Calculated properties

r2SCAN run on H interstitial defect near the SiO2–GaN(1-100) interface, 1.3 Å deep on the GaN side of interface 2, q = +1 bonds to 1 N, q = -1 bonds to 3 Ga (remark: one site in one model; one charge is only metastable; its depth differs with its charge; the same calculation in HSE06 missed its lab check) finished: ε(+1/-1) − E_VBM, GaN = 2.42 eV
r2SCAN run on O interstitial defect near the Al2O3–GaN(0001) interface, GaN(000-1) N-face/amorphous Al2O3, interface 2, 5.1 Å into the Al2O3, bonds to 2 Al + 1 O (q = 0), to 3 Al (q = -2) (remark: one site in one model; a metastable level in HSE06; the defect moves or rebonds away from this site; its depth differs with its charge; the same calculation in HSE06 missed its lab check) finished: ε(0/-1) − E_VBM, GaN = 0.67 eV, ε(-1/-2) − E_VBM, GaN = 0.43 eV
TASK run on nitrogen vacancy near the Al2SiO5/GaN(0001) interface, 0.8 Å into the GaN from interface 2 (N-face (000-1) GaN against Al2SiO5), site bonded to 3 Ga + 1 Si (remark: one site in one model; one charge is only metastable; not converged with the cell's size; the same calculation in HSE06 missed its lab check) finished: ε(-2/-3) − E_VBM, GaN = 4.11 eV
HISS run on H interstitial defect near the Si3N4–GaN(1-100) interface, 2.2 Å deep on the GaN side of interface 2, q = +1 bonds to 1 N, q = -1 bonds to 3 Ga (remark: one site in one model; its rebonding leaves an atom further out short of a bond; the same calculation in HSE06 missed its lab check) finished: ε(+1/-1) − E_VBM, GaN = 3.50 eV